Simulation summary

r²SCAN+rVV10 predicts that Li2BaSnS4 [I-42m] has a formation enthalpy of -1.47 eV atom⁻¹.
r2SCAN predicts that Fe2MnGe2 [Pmma, no. 51] has a total magnetic moment per atom of 0.00 μB per atom.
r²SCAN+U predicts that TiNiLa2O6 [P-1, no. 2] has a total magnetic moment per atom of 0.00 μB per atom.
HSE06 predicts that Sr4Mg8In3Ga3Al2N16 [Cm] has a computed E_gap of 1.73 eV.
r2SCAN predicts that a (210)-oriented Ca3SbO surface [Pm-3m, no. 221] has an electron work function of 3.00 eV.
r2SCAN predicts that ZrBa6O8 [Fm-3m, no. 225] has an optical dielectric constant calculated with r2SCAN of 3.68.
r2SCAN predicts that W2Sr3O9 [C2/c, no. 15] has a bulk elastic modulus of 107 GPa.
r2SCAN gives Al2MgSc [P4/mmm, no. 123] a formation enthalpy of -0.36 eV atom⁻¹.
r²SCAN+U gives Ti3HfLu4O14 [Cc, no. 9] a bulk elastic modulus of 163 GPa.
HSE06 predicts that Ti2Hf3Mg5Cu10O20 [C2/m, no. 12] has a mean atomic volume of 12.2 Å³ per atom.
r2SCAN predicts that ScBO3 [Cmcm, no. 63] has a formation enthalpy of -3.24 eV atom⁻¹.
Boltzmann equation in the hybrid HSE06 gives Nb4Sr3O8Te [P2_1/m, no. 11] (temperature: 300) a HSE06-BTE ⟨κl⟩ at room temperature of 8.95 W/m·K, a lattice contribution to the thermal conductivity at room temperature, minimized over direction (Boltzmann equation, HSE06 hybrid functional) of 1.84 W/m·K, a HSE06 Boltzmann-transport lattice thermal conductivity anisotropy (highest/lowest direction) at room temperature of 6.89, an avg. phonon linewidth/frequency (300 K, BTE, HSE06) of 0.86 % and a relative coherence contribution to the lattice thermal conductivity at room temperature (BTE, HSE06) of 3.27 %.
r2SCAN predicts that a (201)-oriented BiLuS3 surface [Pnma, no. 62] has a surface energy of 0.57 J/m2.
r²SCAN+U predicts that Ba2ZnMoO6 [Fm-3m] has a mean atomic volume of 13.3 Å³ per atom.
r2SCAN predicts that W3Ti [Immm, no. 71] has a bulk elastic modulus of 256 GPa.
r²SCAN+rVV10 predicts that SnBi2Sb2 [P-3m1] (no spin) has a theoretical density of 8.08 g/cm3, a cohesive energy of 2.83 eV atom⁻¹ and a Fermi-level density of states of 0.155 per eV per atom.
fully quasi-harmonic phonons in HSE06 (with r²SCAN's k-mesh correction) predicts that CuCdBeAlTe4 [I-4] has a directionally averaged coefficient of linear thermal expansion at room temperature from HSE06 within the full quasiharmonic approximation of 9.6 ×10⁻⁶ K⁻¹.
r²SCAN+U predicts that Pd2NiCdO6 [Cmmm, no. 65] has a total magnetic moment per atom of 0.00 μB per atom.
r2SCAN predicts that Cr5Ge3 [I4/mcm] has an upshift of the highest-wavenumber Raman line at 1% compressive linear strain of 11.4 cm-1.
r2SCAN gives RuO(OH) [Pmn21] a total magnetic moment per atom of 0.25 μB per atom.
HSE06 gives Ga2MgGeN4 [Pmn2_1, no. 31] a computed minimum vertical gap between the valence and conduction bands of 3.64 eV, a computed SOC-corrected band gap of 3.64 eV, a theoretical density of 5.27 g/cm3 and a formation energy ΔEcp relative to the most competing phases of 3 meV/atom.
Boltzmann equation in PET-MAD, on a structure that the potential relaxed and DFT didn't gives Ag2Y3CuTe6 [P31m] (temperature: 300) an off-diagonal share of the lattice thermal conductivity at room temperature in an MLIP-based BTE calculation of 12.38 %, a relative contribution of four-phonon processes to the scattering of heat-carrying modes at room temperature, from the Boltzmann transport equation with a machine-learned potential of 13.4 %, a mean free path above which phonons carry half of the heat at room temperature (Boltzmann transport, machine-learned potential) of 33.8 nm, a 300 K lattice thermal conductivity (LTC) along a from the Peierls–Boltzmann equation using a machine-learned potential of 1.42 W/m·K, a κL along b at room temperature (BTE, MLIP) of 1.42 W/m·K and a c-axis κ_lat at room temperature from Boltzmann transport with a machine-learned force field of 0.82 W/m·K.
r²SCAN+D4 predicts that Bi2Te [P-3m1] has a shear elastic modulus of 18 GPa and a Young's modulus of 45 GPa.
r²SCAN+U predicts that Cu2BiO4 [Imma, no. 74] has a formation enthalpy of -0.82 eV atom⁻¹.
HSE06 predicts that Ga3In2YO9 [P6_3cm, no. 185] has a computed minimum vertical gap between the valence and conduction bands of 3.79 eV and a computed SOC-corrected band gap of 3.72 eV.
DD-r²SCANH with spin-orbit coupling predicts that Cs4OF2 [Cmmm, no. 65] has an offset of the lowest direct gap above the band gap computed with DD-r²SCANH of 0.26 eV.
r²SCAN+U predicts that MnBi2O4 [Imm2, no. 44] has a mean atomic volume of 15.0 Å³ per atom.
r2SCAN predicts that the (102) surface of Na6Cd9TiSn2O18 [C2] has an E_vac − E_VBM of 4.91 eV.
r2SCAN gives GaGe2As [R3m, no. 160] a total magnetic moment per atom of 0.00 μB per atom.
r2SCAN gives Ta2ThCaO8 [C2, no. 5] a formation enthalpy of -3.49 eV atom⁻¹.
Boltzmann equation in PBEsol predicts that calcite-type AlBO3 (temperature: 300, grain: 20) has an isotropic average of κph at room temperature from the Peierls-Boltzmann equation at the PBEsol level of 41.04 W/m·K, a phonon thermal conductivity κph in the direction where it is lowest, from the Boltzmann equation with the PBEsol functional at room temperature of 39.28 W/m·K, a max/min anisotropy ratio of κ_lat at room temperature from Boltzmann transport calculations using the PBEsol functional of 1.07, an average fractional linewidth Γ/ω at room temperature from the phonon BTE with PBEsol force constants of 0.57 %, a relative contribution of phonon coherences to the lattice thermal conductivity at room temperature (BTE, PBEsol) of 1.06 % and an average lattice thermal conductivity for a grain size of 20 nm at room temperature (BTE, PBEsol) of 15.16 W/m·K.
HSE06 predicts that GaLi2GeO3N [Pmn2_1, no. 31] has a formation enthalpy of -1.57 eV atom⁻¹.